At the DFT (PBE) level, monoclinic YNbO4 (remark: doubtful: it includes the strain energy of another functional's geometry) shows a ΔE_f of -3.16 eV atom⁻¹. According to DFT (r2SCAN), ScInN2 (P4/nmm) has a ΔE_f of -1.06 eV atom⁻¹. At the DFT (r2SCAN) level, YPt5 (P6/mmm) shows a ΔE_f of -0.75 eV atom⁻¹. At the DFT (PBEsol) level, LuNiBC (P4/nmm) shows a ΔE_f of -0.60 eV atom⁻¹. According to PBEsol+D3(BJ), ordered K2Te0.25Se0.75 (Pm-3m) has a ΔE_f of -1.19 eV atom⁻¹. According to DFT (PBE), Hf2CO (P-3m1) has a ΔE_f of -1.68 eV atom⁻¹. According to DFT (PBEsol), Li3Ga2 (R-3m) has a ΔE_f of -0.34 eV atom⁻¹. According to DFT-LDA, rock-salt CdS (Fm-3m) (remark: doubtful: it includes the strain energy of another functional's geometry) has a ΔE_f of -0.62 eV atom⁻¹. Measurements on CdS (hexagonal, P63mc) find a formation enthalpy of -161.9 kJ/mol.